crystal	space group	system	method	result
HfPtS4	#156	lattice fixed to that of HfSnS4	PET-OMat-S+D3(BJ) (machine-learned potential)	shear modulus (Hill average) 18.88 GPa; Young's modulus (Hill average) 45.10 GPa; elastic constant C11 131.3 GPa; elastic constant C12 28.51 GPa; elastic constant C13 1.91 GPa; elastic constant C33 12.69 GPa
TlGaSeTe	#187	-	r²SCAN+D3(BJ)	volume 30.8 Å³/atom